DFT results

Task: estimate the HSE06 hybrid DFT result for TlHPO3 (No. 14).
Answer: ε∞ 2.91, lowest optical phonon frequency at Γ 20 cm-1 and ω_max(Γ) with LO–TO splitting 2936 cm-1

Q: What does HSE06 hybrid DFT give for LaY3O6 (No. 206)?
A: The ε∞ is 3.61, the lowest optical phonon frequency at Γ is 75 cm-1 and the ω_max(Γ) with LO–TO splitting is 611 cm-1.

Q: What does HSE06, on the structure from r2SCAN give for calcium manganite (CaMnO3) (No. 62)?
A: The ε∞ is 6.89.

Q: What does HSE06, on the structure from r2SCAN give for Nd2MnRhO6 (No. 14)?
A: The ε∞ is 5.78.

Q: What does r2SCANh give for PbMg7Hg8O16 (No. 12)?
A: The ε∞ is 4.84, the lowest optical phonon frequency at Γ is 31 cm-1 and the ω_max(Γ) with LO–TO splitting is 743 cm-1.

Task: estimate the r2SCAN meta-GGA result for Ca3Ti2O7 (No. 36).
Answer: ε∞ 4.88, lowest optical phonon frequency at Γ 108 cm-1 and ω_max(Γ) with LO–TO splitting 805 cm-1

Task: estimate the r2SCAN meta-GGA result for gamma-dicalcium silicate.
Answer: ε∞ 2.82, lowest optical phonon frequency at Γ 77 cm-1 and ω_max(Γ) with LO–TO splitting 1013 cm-1

Task: estimate the r2SCAN meta-GGA result for hafnium molybdate (HfMo2O8) (No. 12).
Answer: ε∞ 4.11

Task: estimate the HSE06 hybrid DFT result for SrGeTeO6 (P312).
Answer: ε∞ 3.09, lowest optical phonon frequency at Γ 123 cm-1 and ω_max(Γ) with LO–TO splitting 760 cm-1

Task: estimate the r2SCAN meta-GGA result for Y2Ge3O9 (No. 176).
Answer: ε∞ 3.16, lowest optical phonon frequency at Γ 37 cm-1 and ω_max(Γ) with LO–TO splitting 956 cm-1

Q: What does r2SCAN meta-GGA give for Ca2ZnSi2O7 (P-421m)?
A: The ε∞ is 2.88, the lowest optical phonon frequency at Γ is 54 cm-1 and the ω_max(Γ) with LO–TO splitting is 1091 cm-1.

Task: estimate the r2SCAN meta-GGA result for okayamalite (Ca2SiB2O7).
Answer: ε∞ 2.99, lowest optical phonon frequency at Γ 154 cm-1 and ω_max(Γ) with LO–TO splitting 1343 cm-1

Task: estimate the r2SCAN meta-GGA result for ordered Zr0.5Ti0.5O2 (No. 18).
Answer: ε∞ 5.65, lowest optical phonon frequency at Γ 103 cm-1 and ω_max(Γ) with LO–TO splitting 806 cm-1

Task: estimate the r2SCAN meta-GGA result for SbB15Se16 (No. 8).
Answer: ε∞ 7.93

Q: What does r2SCAN meta-GGA give for TbMg4O(BO3)3 (No. 8)?
A: The ε∞ is 2.95, the lowest optical phonon frequency at Γ is -121 cm-1 and the ω_max(Γ) with LO–TO splitting is 1429 cm-1.

Q: What does r2SCAN meta-GGA give for Sr2Cu2ZrS5 (No. 12)?
A: The ε∞ is 7.83, the lowest optical phonon frequency at Γ is 59 cm-1 and the ω_max(Γ) with LO–TO splitting is 339 cm-1.

Task: estimate the HSE06 hybrid DFT result for zircon-type calcium chromate.
Answer: ε∞ 3.20, lowest optical phonon frequency at Γ 76 cm-1 and ω_max(Γ) with LO–TO splitting 1054 cm-1

Q: What does r2SCAN meta-GGA give for Ba2HfTiO6 (Fm-3m)?
A: The ε∞ is 5.04, the lowest optical phonon frequency at Γ is 123 cm-1 and the ω_max(Γ) with LO–TO splitting is 786 cm-1.

Task: estimate the HSE06, on the structure from r2SCAN result for La3VO6 (No. 36).
Answer: ε∞ 4.05

Task: estimate the r2SCAN meta-GGA result for Hf3SnO8 (No. 3).
Answer: ε∞ 4.32, lowest optical phonon frequency at Γ 109 cm-1 and ω_max(Γ) with LO–TO splitting 774 cm-1

Task: estimate the HSE06, on the structure from r2SCAN+U result for Y2Cr2O7 (Fd-3m).
Answer: ε∞ 5.92

Task: estimate the HSE06, on the structure from r2SCAN+U result for SrNi4O8 (No. 166).
Answer: ε∞ 5.83

Q: What does HSE06 hybrid DFT give for wolframite-type scandium niobate (No. 13)?
A: The ε∞ is 4.57, the lowest optical phonon frequency at Γ is 141 cm-1 and the ω_max(Γ) with LO–TO splitting is 868 cm-1.

Q: What does r2SCAN meta-GGA give for SrAu2O4 (I41/a)?
A: The ε∞ is 5.84, the lowest optical phonon frequency at Γ is 104 cm-1 and the ω_max(Γ) with LO–TO splitting is 674 cm-1.